Computed values

monoclinic HfO₂ (P2₁/c, no. 14), substitutional Zr on the Hf site complexed with substitutional Si on the Hf site (Zr_Hf–Si_Hf), q = 0, point group C1 | RPBE at r2SCAN's lattice (remark: the structure may be metastable in r2SCAN) | average Si–O bond length over 3 bonds to the defect Si 1.687 Å